DFT results

crystal, space group, case, method, remark, result
rutile GeO2, P42/mnm, "As on Ge's site, in its lowest form at each charge", HSE, not checked against measurements, "ε(+1/-1) − E_VBM at ΔV/V = -1.5% (hydrostatic) 3.800 eV; ε(+1/-1) − E_VBM at ΔV/V = +1.5% (hydrostatic) 3.531 eV; ε(+1/-1) − E_VBM at -2% biaxial (001) strain 3.876 eV; ε(+1/-1) − E_VBM at +2% biaxial (001) strain 3.524 eV; CTL (+1/-1) referenced to the valence band edge at -1% strain, uniaxial loading along [100] 3.692 eV; CTL (+1/-1) referenced to the valence band edge at +1% strain, uniaxial loading along [100] 3.643 eV"
zinc-blende ZnSe, F-43m, "H in an interstitial position, lowest-energy configuration for each charge state", HSE, not checked against measurements, "ε(+1/-1) − E_VBM at ΔV/V = -1.5% (hydrostatic) 1.725 eV; ε(+1/-1) − E_VBM at ΔV/V = +1.5% (hydrostatic) 1.794 eV; thermodynamic transition level +1/-1 above the valence band edge for +2% biaxial strain on (001), in the most stable defect orientation 1.706 eV; Fermi level above E_V at which the stable charge state changes between +1 and -1, for the lowest-energy defect orientation at -1% strain under uniaxial stress along [110] 1.702 eV; Fermi level above E_V at which the stable charge state changes between +1 and -1, for the lowest-energy defect orientation at +1% strain under uniaxial stress along [110] 1.747 eV"
ordered Hf₀.₅Zr₀.₅O₂, Pc, "H in an interstitial position paired with interstitial O, ordered phase of the alloy, minimum-energy defect configuration at each q", HSE, not checked against measurements, "ε(+1/-1) − E_VBM at ΔV/V = -1.5% (hydrostatic) 2.000 eV; ε(+1/-1) − E_VBM at ΔV/V = +1.5% (hydrostatic) 1.984 eV; ε(+1/-1) − E_VBM at -2% biaxial (001) strain 1.983 eV; ε(+1/-1) − E_VBM at +2% biaxial (001) strain 1.959 eV; CTL (+1/-1) referenced to the valence band edge at -1% strain, uniaxial loading along [100] 1.973 eV; CTL (+1/-1) referenced to the valence band edge at +1% strain, uniaxial loading along [100] 1.998 eV"
wurtzite aluminum nitride, P6₃mc, "antisite Al on the N sublattice, lowest-energy configuration for each charge state", HSE, not checked against measurements, "ε(+1/0) − E_VBM at ΔV/V = -1.5% (hydrostatic) 3.595 eV; ε(+1/0) − E_VBM at ΔV/V = +1.5% (hydrostatic) 3.513 eV; ε(+1/0) − E_VBM at -2% biaxial (001) strain 3.583 eV; Fermi level above E_V at which the stable charge state changes between +1 and 0, for the lowest-energy defect orientation at -1% strain under uniaxial stress along [100] 3.567 eV; Fermi level above E_V at which the stable charge state changes between +1 and 0, for the lowest-energy defect orientation at +1% strain under uniaxial stress along [100] 3.537 eV"
rock-salt magnesium oxide, -, "Cr on the Mg site, lowest-energy configuration for each charge state", HSE, the supercell may bias an open shell's anisotropy; not checked against measurements, "ε(+2/+1) − E_VBM at ΔV/V = -1.5% (hydrostatic) 0.553 eV; ε(+2/+1) − E_VBM at ΔV/V = +1.5% (hydrostatic) 0.608 eV; thermodynamic transition level +2/+1 above the valence band edge for -2% biaxial strain on (001), in the most stable defect orientation 0.507 eV; thermodynamic transition level +2/+1 above the valence band edge for +2% biaxial strain on (001), in the most stable defect orientation 0.623 eV; Fermi level above E_V at which the stable charge state changes between +2 and +1, for the lowest-energy defect orientation at -1% strain under uniaxial stress along [110] 0.539 eV; Fermi level above E_V at which the stable charge state changes between +2 and +1, for the lowest-energy defect orientation at +1% strain under uniaxial stress along [110] 0.548 eV"
hexagonal La2O3, P-3m1, "Ni on La's site, in its lowest form at each charge", HSE, the supercell may bias an open shell's anisotropy; not checked against measurements, "ε(0/-1) − E_VBM at ΔV/V = -1.5% (hydrostatic) 1.694 eV; ε(0/-1) − E_VBM at ΔV/V = +1.5% (hydrostatic) 1.673 eV; ε(0/-1) − E_VBM at -2% biaxial (001) strain 1.791 eV; ε(0/-1) − E_VBM at +2% biaxial (001) strain 1.504 eV; Fermi level above E_V at which the stable charge state changes between 0 and -1, for the lowest-energy defect orientation at -1% strain under uniaxial stress along [100] 1.645 eV; Fermi level above E_V at which the stable charge state changes between 0 and -1, for the lowest-energy defect orientation at +1% strain under uniaxial stress along [100] 1.641 eV"
cubic indium oxide, -, "Hg on the In site, lowest-energy configuration for each charge state", HSE, the supercell may bias an open shell's anisotropy; not checked against measurements, "ε(0/-1) − E_VBM at ΔV/V = -1.5% (hydrostatic) 1.599 eV; ε(0/-1) − E_VBM at ΔV/V = +1.5% (hydrostatic) 1.520 eV; thermodynamic transition level 0/-1 above the valence band edge for -2% biaxial strain on (001), in the most stable defect orientation 1.575 eV; thermodynamic transition level 0/-1 above the valence band edge for +2% biaxial strain on (001), in the most stable defect orientation 1.493 eV; Fermi level above E_V at which the stable charge state changes between 0 and -1, for the lowest-energy defect orientation at -1% strain under uniaxial stress along [110] 1.578 eV; Fermi level above E_V at which the stable charge state changes between 0 and -1, for the lowest-energy defect orientation at +1% strain under uniaxial stress along [110] 1.562 eV"
C (carbon), Fd-3m, "substitutional O atom, lowest-energy configuration for each charge state", HSE, the spin is unsure, "ε(+1/0) − E_VBM at ΔV/V = -1.5% (hydrostatic) 2.186 eV; ε(+1/0) − E_VBM at ΔV/V = +1.5% (hydrostatic) 2.050 eV; thermodynamic transition level +1/0 above the valence band edge for -2% biaxial strain on (001), in the most stable defect orientation 1.894 eV; thermodynamic transition level +1/0 above the valence band edge for +2% biaxial strain on (001), in the most stable defect orientation 1.588 eV; Fermi level above E_V at which the stable charge state changes between +1 and 0, for the lowest-energy defect orientation at -1% strain under uniaxial stress along [110] 2.020 eV; Fermi level above E_V at which the stable charge state changes between +1 and 0, for the lowest-energy defect orientation at +1% strain under uniaxial stress along [110] 2.041 eV"
wurtzite gallium nitride, P6₃mc, "Na on the Ga site, lowest-energy configuration for each charge state", HSE, not checked against measurements, "ε(-1/-2) − E_VBM at ΔV/V = -1.5% (hydrostatic) 1.302 eV; ε(-1/-2) − E_VBM at ΔV/V = +1.5% (hydrostatic) 1.297 eV; ε(-1/-2) − E_VBM at -2% biaxial (001) strain 1.284 eV; ε(-1/-2) − E_VBM at +2% biaxial (001) strain 1.182 eV; Fermi level above E_V at which the stable charge state changes between -1 and -2, for the lowest-energy defect orientation at -1% strain under uniaxial stress along [100] 1.268 eV; Fermi level above E_V at which the stable charge state changes between -1 and -2, for the lowest-energy defect orientation at +1% strain under uniaxial stress along [100] 1.281 eV"
alpha-quartz SiO2, P3221, "F on O's site next to a vacancy of O, in its lowest form at each charge", HSE, the supercell may bias an open shell's anisotropy; not checked against measurements, "ε(+1/0) − E_VBM at ΔV/V = -1.5% (hydrostatic) 4.968 eV; ε(+1/0) − E_VBM at ΔV/V = +1.5% (hydrostatic) 4.874 eV; ε(+1/0) − E_VBM at -2% biaxial (001) strain 5.052 eV; ε(+1/0) − E_VBM at +2% biaxial (001) strain 4.776 eV; Fermi level above E_V at which the stable charge state changes between +1 and 0, for the lowest-energy defect orientation at -1% strain under uniaxial stress along [100] 4.954 eV; Fermi level above E_V at which the stable charge state changes between +1 and 0, for the lowest-energy defect orientation at +1% strain under uniaxial stress along [100] 4.887 eV"
monoclinic zirconia, -, "Cl on the O site paired with H in an interstitial position, lowest-energy configuration for each charge state", HSE, the supercell may bias an open shell's anisotropy; not checked against measurements, "ε(0/-1) − E_VBM at ΔV/V = -1.5% (hydrostatic) 5.002 eV; ε(0/-1) − E_VBM at ΔV/V = +1.5% (hydrostatic) 4.933 eV; ε(0/-1) − E_VBM at -2% biaxial (001) strain 5.094 eV; ε(0/-1) − E_VBM at +2% biaxial (001) strain 4.889 eV; CTL (0/-1) referenced to the valence band edge at -1% strain, uniaxial loading along [100] 5.011 eV; CTL (0/-1) referenced to the valence band edge at +1% strain, uniaxial loading along [100] 4.910 eV"
α-Al2O3, R-3c, "C on O's site next to interstitial H, in its lowest form at each charge", HSE, the supercell may bias an open shell's anisotropy; not checked against measurements, "ε(0/-1) − E_VBM at ΔV/V = -1.5% (hydrostatic) 3.663 eV; ε(0/-1) − E_VBM at ΔV/V = +1.5% (hydrostatic) 3.583 eV; ε(0/-1) − E_VBM at -2% biaxial (001) strain 3.729 eV; ε(0/-1) − E_VBM at +2% biaxial (001) strain 3.335 eV; Fermi level above E_V at which the stable charge state changes between 0 and -1, for the lowest-energy defect orientation at -1% strain under uniaxial stress along [100] 3.656 eV; Fermi level above E_V at which the stable charge state changes between 0 and -1, for the lowest-energy defect orientation at +1% strain under uniaxial stress along [100] 3.588 eV"
3C-silicon carbide, -, "W on the Si site, lowest-energy configuration for each charge state", HSE, not checked against measurements, "ε(+2/+1) − E_VBM at ΔV/V = -1.5% (hydrostatic) 1.119 eV; ε(+2/+1) − E_VBM at ΔV/V = +1.5% (hydrostatic) 1.078 eV; thermodynamic transition level +2/+1 above the valence band edge for -2% biaxial strain on (001), in the most stable defect orientation 0.970 eV; thermodynamic transition level +2/+1 above the valence band edge for +2% biaxial strain on (001), in the most stable defect orientation 0.844 eV; Fermi level above E_V at which the stable charge state changes between +2 and +1, for the lowest-energy defect orientation at -1% strain under uniaxial stress along [110] 1.017 eV; Fermi level above E_V at which the stable charge state changes between +2 and +1, for the lowest-energy defect orientation at +1% strain under uniaxial stress along [110] 1.033 eV"
beta-silicon nitride, -, "Hf on the Si site, lowest-energy configuration for each charge state", HSE, the supercell may bias an open shell's anisotropy; not checked against measurements, "ε(0/-1) − E_VBM at ΔV/V = -1.5% (hydrostatic) 4.771 eV; ε(0/-1) − E_VBM at ΔV/V = +1.5% (hydrostatic) 4.698 eV; ε(0/-1) − E_VBM at -2% biaxial (001) strain 4.802 eV; ε(0/-1) − E_VBM at +2% biaxial (001) strain 4.719 eV; Fermi level above E_V at which the stable charge state changes between 0 and -1, for the lowest-energy defect orientation at -1% strain under uniaxial stress along [100] 4.714 eV; Fermi level above E_V at which the stable charge state changes between 0 and -1, for the lowest-energy defect orientation at +1% strain under uniaxial stress along [100] 4.695 eV"
beta-Ga2O3, C2/m, "As on O's site, in its lowest form at each charge", HSE, its two charges lie on unlike sites or axes; not checked against measurements, "ε(+1/-1) − E_VBM at ΔV/V = -1.5% (hydrostatic) 3.069 eV; ε(+1/-1) − E_VBM at ΔV/V = +1.5% (hydrostatic) 3.055 eV; ε(+1/-1) − E_VBM at -2% biaxial (001) strain 2.823 eV; ε(+1/-1) − E_VBM at +2% biaxial (001) strain 3.220 eV; CTL (+1/-1) referenced to the valence band edge at -1% strain, uniaxial loading along [100] 3.005 eV; CTL (+1/-1) referenced to the valence band edge at +1% strain, uniaxial loading along [100] 3.114 eV"
monoclinic hafnium oxide, -, "S on the O site, lowest-energy configuration for each charge state", HSE, the supercell may bias an open shell's anisotropy; not checked against measurements, "ε(0/-1) − E_VBM at ΔV/V = -1.5% (hydrostatic) 5.631 eV; ε(0/-1) − E_VBM at ΔV/V = +1.5% (hydrostatic) 5.521 eV; ε(0/-1) − E_VBM at -2% biaxial (001) strain 5.648 eV; ε(0/-1) − E_VBM at +2% biaxial (001) strain 5.512 eV; CTL (0/-1) referenced to the valence band edge at -1% strain, uniaxial loading along [100] 5.628 eV; CTL (0/-1) referenced to the valence band edge at +1% strain, uniaxial loading along [100] 5.510 eV"
hafnon (hafnium silicate), -, "P on the Si site paired with a vacancy on the O sublattice, lowest-energy configuration for each charge state", HSE, not checked against measurements, "ε(+1/-1) − E_VBM at ΔV/V = -1.5% (hydrostatic) 5.817 eV; ε(+1/-1) − E_VBM at ΔV/V = +1.5% (hydrostatic) 5.702 eV; ε(+1/-1) − E_VBM at -2% biaxial (001) strain 5.797 eV; Fermi level above E_V at which the stable charge state changes between +1 and -1, for the lowest-energy defect orientation at -1% strain under uniaxial stress along [100] 5.776 eV; Fermi level above E_V at which the stable charge state changes between +1 and -1, for the lowest-energy defect orientation at +1% strain under uniaxial stress along [100] 5.757 eV"
InGaZnO₄ (IGZO), P2/m, "zinc divacancy, ordered cation arrangement, most stable geometry at each charge q", HSE, the pair may not be bound; the supercell may bias an open shell's anisotropy; not checked against measurements, "ε(-1/-3) − E_VBM at ΔV/V = -1.5% (hydrostatic) 2.039 eV; ε(-1/-3) − E_VBM at ΔV/V = +1.5% (hydrostatic) 2.063 eV; ε(-1/-3) − E_VBM at -2% biaxial (001) strain 2.061 eV; ε(-1/-3) − E_VBM at +2% biaxial (001) strain 2.034 eV; CTL (-1/-3) referenced to the valence band edge at -1% strain, uniaxial loading along [100] 2.048 eV; CTL (-1/-3) referenced to the valence band edge at +1% strain, uniaxial loading along [100] 2.058 eV"
B3 aluminum arsenide, -, "vacancy on the As sublattice paired with H in an interstitial position, lowest-energy configuration for each charge state", HSE, not checked against measurements, "ε(+2/0) − E_VBM at ΔV/V = -1.5% (hydrostatic) 0.788 eV; ε(+2/0) − E_VBM at ΔV/V = +1.5% (hydrostatic) 0.974 eV; thermodynamic transition level +2/0 above the valence band edge for +2% biaxial strain on (001), in the most stable defect orientation 0.818 eV; Fermi level above E_V at which the stable charge state changes between +2 and 0, for the lowest-energy defect orientation at -1% strain under uniaxial stress along [110] 0.749 eV; Fermi level above E_V at which the stable charge state changes between +2 and 0, for the lowest-energy defect orientation at +1% strain under uniaxial stress along [110] 0.866 eV"
diamond cubic silicon, -, "vacancy paired with O in an interstitial position, lowest-energy configuration for each charge state", HSE, -, "ε(0/-1) − E_VBM at ΔV/V = -1.5% (hydrostatic) 0.943 eV; ε(0/-1) − E_VBM at ΔV/V = +1.5% (hydrostatic) 0.871 eV; thermodynamic transition level 0/-1 above the valence band edge for +2% biaxial strain on (001), in the most stable defect orientation 0.741 eV; Fermi level above E_V at which the stable charge state changes between 0 and -1, for the lowest-energy defect orientation at -1% strain under uniaxial stress along [110] 0.844 eV; Fermi level above E_V at which the stable charge state changes between 0 and -1, for the lowest-energy defect orientation at +1% strain under uniaxial stress along [110] 0.866 eV"
rutile SnO2, P42/mnm, "Al on Sn's site next to a vacancy of O, in its lowest form at each charge", HSE, the supercell may bias an open shell's anisotropy; its two charges lie on unlike sites or axes; not checked against measurements, "ε(+2/+1) − E_VBM at ΔV/V = -1.5% (hydrostatic) 0.053 eV; ε(+2/+1) − E_VBM at ΔV/V = +1.5% (hydrostatic) 0.113 eV; ε(+2/+1) − E_VBM at -2% biaxial (001) strain 0.051 eV; ε(+2/+1) − E_VBM at +2% biaxial (001) strain 0.152 eV; Fermi level above E_V at which the stable charge state changes between +2 and +1, for the lowest-energy defect orientation at -1% strain under uniaxial stress along [100] 0.083 eV; Fermi level above E_V at which the stable charge state changes between +2 and +1, for the lowest-energy defect orientation at +1% strain under uniaxial stress along [100] 0.091 eV"
wurtzite zinc oxide, -, "Co on the Zn site, lowest-energy configuration for each charge state", HSE, not checked against measurements, "ε(+1/0) − E_VBM at ΔV/V = -1.5% (hydrostatic) 1.086 eV; ε(+1/0) − E_VBM at ΔV/V = +1.5% (hydrostatic) 1.105 eV; ε(+1/0) − E_VBM at -2% biaxial (001) strain 1.053 eV; ε(+1/0) − E_VBM at +2% biaxial (001) strain 1.143 eV; Fermi level above E_V at which the stable charge state changes between +1 and 0, for the lowest-energy defect orientation at -1% strain under uniaxial stress along [100] 1.078 eV; Fermi level above E_V at which the stable charge state changes between +1 and 0, for the lowest-energy defect orientation at +1% strain under uniaxial stress along [100] 1.089 eV"
cubic yttrium oxide, Ia-3, "N on the O site paired with a vacancy on the O sublattice, lowest-energy configuration for each charge state", HSE, the supercell may bias an open shell's anisotropy; its two charges lie on unlike sites or axes; not checked against measurements, "ε(+1/0) − E_VBM at ΔV/V = -1.5% (hydrostatic) 3.516 eV; ε(+1/0) − E_VBM at ΔV/V = +1.5% (hydrostatic) 3.533 eV; thermodynamic transition level +1/0 above the valence band edge for -2% biaxial strain on (001), in the most stable defect orientation 3.565 eV; thermodynamic transition level +1/0 above the valence band edge for +2% biaxial strain on (001), in the most stable defect orientation 3.514 eV; Fermi level above E_V at which the stable charge state changes between +1 and 0, for the lowest-energy defect orientation at -1% strain under uniaxial stress along [110] 3.546 eV; Fermi level above E_V at which the stable charge state changes between +1 and 0, for the lowest-energy defect orientation at +1% strain under uniaxial stress along [110] 3.524 eV"
3C-gallium phosphide, -, "W on the Ga site, lowest-energy configuration for each charge state", HSE, not checked against measurements, "ε(0/-1) − E_VBM at ΔV/V = -1.5% (hydrostatic) 1.532 eV; ε(0/-1) − E_VBM at ΔV/V = +1.5% (hydrostatic) 1.549 eV; thermodynamic transition level 0/-1 above the valence band edge for -2% biaxial strain on (001), in the most stable defect orientation 1.484 eV; thermodynamic transition level 0/-1 above the valence band edge for +2% biaxial strain on (001), in the most stable defect orientation 1.446 eV; Fermi level above E_V at which the stable charge state changes between 0 and -1, for the lowest-energy defect orientation at -1% strain under uniaxial stress along [110] 1.487 eV; Fermi level above E_V at which the stable charge state changes between 0 and -1, for the lowest-energy defect orientation at +1% strain under uniaxial stress along [110] 1.516 eV"